First-principles data

According to detailed balance with unit sticking on optB88-vdW//rev-vdW-DF2, Cu(hfac)2 adsorbed on Al/Cu-terminated θ-CuAl2(101) (hfac: hexafluoroacetylacetonate) (remark: the same calculation in rev-vdW-DF2 missed its lab check on binding energies; a bond is so stretched that an adsorbate may be little more than its pieces; some starts fell apart, so it may be short-lived) has a log10 of the thermal desorption rate constant k_des in s⁻¹ at 200 °C of -26.4, a log10 of the thermal desorption rate constant k_des in s⁻¹ at 300 °C of -18.6 and a log10 of the thermal desorption rate constant k_des in s⁻¹ at 400 °C of -13.2.